At the r2SCAN level, Rh on O's site in IrO2 in P42/mnm shows a Rh Bader charge of 0.46 e, an atomic magnetic moment of rhodium of 0.78 μ_B, a V_rel of 11.1 Å³, a closest Rh-Ir contact of 2.24 Å and a closest Rh-O contact of 2.25 Å.

At the r2SCAN level, interstitial Rh (Rh_{i}) diffusion in tantalum mononitride in P-6m2 shows a net atomic charge of Rh from Bader analysis, lowest-energy state of -0.71 e, a local magnetic moment on Rh in the most stable configuration of 0 μ_B, a relaxation volume in the lowest-energy state of 22.8 Å³, a shortest Rh-N distance in the lowest-energy state of 1.93 Å and a shortest Rh-Ta distance in the lowest-energy state of 2.32 Å.

At the r2SCAN level, interstitial Rh (Rh_{i}) diffusion in Ta4N3 in I4/mmm (ordered-vacancy NaCl-type structure) shows a net atomic charge of Rh from Bader analysis, lowest-energy state of -1.43 e, a local magnetic moment on Rh in the most stable configuration of 0 μ_B, a relaxation volume in the lowest-energy state of 16.1 Å³ and a shortest Rh-Ta distance in the lowest-energy state of 2.33 Å.

At the r2SCAN level, Rh diffusing by the vacancy mechanism in ruthenium monosilicide in Pm-3m (substitutional on the Si site, paired with V_Si) shows a Q_B(Rh, TS) from Bader charge analysis of -0.28 e, a μ(Rh) at the transition state of 0 μ_B, a relaxation volume at the saddle point of -0.2 Å³, a shortest Rh–Si separation in the transition-state geometry of 2.52 Å and a shortest Rh–Ru separation in the transition-state geometry of 2.55 Å.

At the r2SCAN level, a substitutional Rh impurity in tungsten in Pm-3n (most favorable crystallographically distinct site) shows a Rh Bader charge of -1.11 e, an atomic magnetic moment of rhodium of 0 μ_B, a V_rel of -3.0 Å³ and a closest Rh-W contact of 2.82 Å.

At the r2SCAN level, one additional Rh atom in an H-free amorphous SiOC network with 9% C (q = +3, average of the lowest-energy sites of the cells) (remark: the glass is a bond-switching model) shows a net Bader charge of Rh of 0.69 e and a total magnetization of 0.0 μ_B.